DFT results

According to AM05, KBaP (F-43m, No. 216) (remark: doubtful: it includes the strain energy of another functional's geometry) has a formation energy of -0.64 eV per atom.
At the MACE-MPA-0 (machine-learned potential) level, AgAlTe2 (Pna2_1, No. 33) shows a formation energy of -0.39 eV per atom.
According to DFT-PBEsol, Ge7Si2C3 (Cm, No. 8) has a formation energy of 0.43 eV per atom.
According to hybrid DFT (HSE06), MoCoSi (Pnma, No. 62) (remark: doubtful: it includes the strain energy of another functional's geometry) has a formation energy of -0.29 eV per atom.
At the DFT (r2SCAN) level, Sc3CrN4 (P2/c, No. 13) shows a formation energy of -1.86 eV per atom.
According to PET-OMat-S (machine-learned potential), Ta5W3N6 (C2/m, No. 12) has a formation energy of -0.64 eV per atom.
At the DFT (r2SCAN) level, Co5PtPdNi3 (Amm2, No. 38) shows a formation energy of -0.04 eV per atom.
At the SOGGA11 level, Ba2MgBi2 (Cmc2_1, No. 36) (remark: doubtful: it includes the strain energy of another functional's geometry) shows a formation energy of -0.99 eV per atom.
According to optB88-vdW, Pb3GeSe4 (R-3m, No. 166) (remark: doubtful: it includes the strain energy of another functional's geometry) has a formation energy of -0.55 eV per atom.
At the BEEF-vdW level, BaZn2Si (P6_3/mmc, No. 194) shows a formation energy of -0.17 eV per atom.
According to PBEsol+D3(BJ), Ga7As3Sb4 (R3, No. 146) (remark: doubtful: it includes the strain energy of another functional's geometry) has a formation energy of -0.15 eV per atom.
According to DFT (r2SCAN), AgTlRuF6 (F-43m, No. 216) has a formation energy of -1.79 eV per atom.
According to OFR2, Co2In (P63/mmc) has a formation energy of 0.32 eV per atom.
At the r²SCAN+D4 level, C4H6N4O3S2 (P-1, No. 2) shows a formation energy of -0.34 eV per atom.
According to PBEsol+SOC, Ti5Ta (P-62m, No. 189) has a formation energy of 0.06 eV per atom.
At the r²SCAN+rVV10 level, WNb2S2Se2Te2 (P3m1, No. 156) shows a formation energy of -0.72 eV per atom.